Computed values

4H-SiC, C interstitial adjacent to an O interstitial, 4H polytype, charge +1, spin 1/2, about Cs symmetry, nucleus: Si with 4 C at 1.86 to 1.88 Å, 2.76 Å from the atom with the most spin, mean of 2 alike by DD-PBE0 on HSE06 geometries (remark: the isotropic part lacks core polarization) → isotropic HFCC of ²⁹Si -93.0 MHz, anisotropic ²⁹Si hyperfine constant b (A∥ = a + 2b) -6.36 MHz
Si, substitutional Al dopant adjacent to a Fe interstitial, charge 0, spin 3/2, about Cs symmetry, nucleus: Si with 3 Si at 2.35 to 2.36 Å, 1 Al at 2.49 Å and 1 Fe at 2.68 Å, 2.68 Å from the atom with the most spin by HSE06 (remark: the isotropic part lacks core polarization) → isotropic HFCC of ²⁹Si -10.1 MHz, anisotropic ²⁹Si hyperfine constant b (A∥ = a + 2b) -1.71 MHz
alpha-quartz SiO2 in P3221, F on O's site next to a vacancy of Si, charge 0, spin 1/2, about C1 symmetry, nucleus: Si with 4 O at 1.61 to 1.65 Å, 1.65 Å from the atom with the most spin by HSE06 (remark: the isotropic part lacks core polarization) → isotropic HFCC of ²⁹Si 43.7 MHz, anisotropic ²⁹Si hyperfine constant b (A∥ = a + 2b) -1.25 MHz
β-Si3N4 in P63/m, Zr on Si's site, charge -1, spin 1/2, about Cs symmetry, nucleus: Si with 4 N at 1.72 to 1.76 Å, 3.58 Å from the atom with the most spin, mean of 2 alike by HSE06 (remark: the isotropic part lacks core polarization) → isotropic HFCC of ²⁹Si -4.86 MHz, anisotropic ²⁹Si hyperfine constant b (A∥ = a + 2b) -0.47 MHz